First-principles data

crystal & case & theory & remark & electric quadrupole interaction constant C_Q(⁶⁷Zn) [MHz] \\
\hline
non-crystalline Ga-Zn oxide of metal composition Ga:Zn = 1:5 & Zn atom (bonded to 4 O at 1.92 to 2.01 Å), defect-free, melt-quenched sample 4 & HSE06 on r2SCAN geometries & such values missed their lab check; a learned potential made the glass; the sign means little, as η is near 1 & -12.3 \\